At the SCAN+rVV10 level, W2Pt2AgAu [Imma] shows a density of states within about 0.4 eV of the Fermi energy of 0.405 states/eV per atom.